a-InGaZnO4 (cooling rate 270 K/ps), Ga atom (bonded to 4 O at 1.81 to 1.94 Å), defect-free, quenched sample 5
functional: LAK on r2SCAN geometries
remark: such values missed their lab check; a learned potential made the glass
⁷¹Ga C_Q: -24.5 MHz